DFT results

Formula  Symmetry  Method  Cell volume per atom [Å^3/atom]
BaPtSnSi2  I4mm  r2SCAN meta-GGA  22.3